When Co substituting for Al (Co<sub>Al</sub>) in B2 PdAl (1/16 substitution) is calculated with HSEsol, the DOS within ~0.4 eV of E<sub>F</sub> is 0.266 states/eV per atom, the degree of spin polarisation around E<sub>F</sub> is -0.50 % and the maximum local spin moment is 2.104 μB.
When In substituting for Ge in Mn2PtGe (P4/mmm) (1 in 8) is calculated with PBEsol, the DOS within ~0.4 eV of E<sub>F</sub> is 0.708 states/eV per atom, the degree of spin polarisation around E<sub>F</sub> is -14.71 %, the total spin moment m<sub>s</sub> of the cell is 41.42 μB and the maximum local spin moment is 2.735 μB.
We ran PBEsol on Cr6GaAs (Pm-3) and found that its DOS within ~0.4 eV of E<sub>F</sub> is 0.754 states/eV per atom.
We ran rMS-RPBEl on the neutral Zr vacancy (V<sub>Zr</sub>) (13-fold site) in Zr<sub>6</sub>AuSn<sub>2</sub> (P31m) (27-atom supercell) and found that its DOS within ~0.4 eV of E<sub>F</sub> is 1.065 states/eV per atom.
When Mn3CrGa2 (Amm2) is calculated with vdW-DF-cx, the DOS within ~0.4 eV of E<sub>F</sub> is 0.869 states/eV per atom.
When Mo substituting for W (Mo<sub>W</sub>) in WRh<sub>3</sub> (P6<sub>3</sub>/mmc) (1/6 substitution) is calculated with r²SCAN+rVV10, the DOS within ~0.4 eV of E<sub>F</sub> is 0.694 states/eV per atom.
When the neutral Sr vacancy (V<sub>Sr</sub>) in SrRuCoAs<sub>2</sub> (I-4m2) (25-atom supercell) is calculated with HSE06, the DOS within ~0.4 eV of E<sub>F</sub> is 0.240 states/eV per atom.
When a neutral Ti vacancy (site 1 of 4) in ZrNbTi6Si8 (P2/m) (32-atom cell) is calculated with BEEF-vdW, the DOS within ~0.4 eV of E<sub>F</sub> is 0.650 states/eV per atom.
We ran r2SCAN on Ta<sub>2</sub>NbMo<sub>5</sub> (I4/mmm) and found that its DOS within ~0.4 eV of E<sub>F</sub> is 0.544 states/eV per atom.
We ran HSE06 on the neutral Ta vacancy (V<sub>Ta</sub>) (site 1 of 3) in Hf<sub>3</sub>Ta<sub>4</sub>NbC<sub>8</sub> (P2/m) (32-atom supercell) and found that its DOS within ~0.4 eV of E<sub>F</sub> is 0.173 states/eV per atom.
When Hf3Zr2TiN6 (P-3m1) is calculated with r²SCAN+D3(BJ)+SOC, the DOS within ~0.4 eV of E<sub>F</sub> is 0.317 states/eV per atom.
We ran r2SCAN on Nb substituting for Ti (site 2 of 2) in Ti3MoCo2Si3 (Amm2) (1 in 12) and found that its DOS within ~0.4 eV of E<sub>F</sub> is 0.532 states/eV per atom.
When the neutral H interstitial (H<sub>i</sub>) in NiAuTe<sub>4</sub> (P2/m) (24-atom supercell) is calculated with r2SCAN, the DOS within ~0.4 eV of E<sub>F</sub> is 0.462 states/eV per atom.
When CaAu<sub>5</sub>Ge<sub>2</sub> (Immm) is calculated with LDA, the DOS within ~0.4 eV of E<sub>F</sub> is 0.337 states/eV per atom.
We ran HSE06 on In<sub>2</sub>NAs (Pmc2<sub>1</sub>) and found that its DOS within ~0.4 eV of E<sub>F</sub> is 0.049 states/eV per atom.
We ran r²SCAN-L on Sb substituting for Mo (Sb<sub>Mo</sub>) in WMoO<sub>4</sub> (C2/m) (1/6 substitution) and found that its DOS within ~0.4 eV of E<sub>F</sub> is 0.319 states/eV per atom.